Calculated properties

We ran DFT-HSE06 on the In_{Ga}–Mg_{Ga} pair in wurtzite gallium(III) nitride (P63mc, hexagonal) (charge 0, spin 1/2, about C1 symmetry, nucleus: Ga with 4 N at 1.91 to 1.96 Å, 1.91 Å from the atom with the most spin, the highest in isotropic coupling's size of 3 such) (remark: may not be the lowest state of this charge; the cell is far too small for this state; sensitive to the k-mesh; the isotropic part lacks core polarization) and found that its isotropic ⁶⁹Ga hyperfine coupling a is -43.3 MHz and its axial ⁶⁹Ga hyperfine coupling b (A∥ = a + 2b) is 1.23 MHz.